DFT results

Calculations on the reaction SbH2* → SbH* + H* (decomposition of an adsorbed fragment; the group's H moves to a surface Si atom that is three or more bonds from its site, and its Sb atom bonds to a surface Ge atom that is two bonds from its site) at the two atoms of one dimer (Si-SbH2 and Si-H) on otherwise bare Si0.5Ge0.5(001)-2×1 surface, biaxially strained by −2.0% to match the in-plane lattice of Si (2.36 nm² cell) with r2SCAN+rVV10 (remark: a bare dimer is flat rather than buckled in some state; a state with two lone dangling bonds may have a lower, spin-polarized form; one random arrangement of the alloy) yield a length of the new H-Si bond in the product of 1.49 Å and a length of the new Sb-Ge bond in the product of 2.77 Å.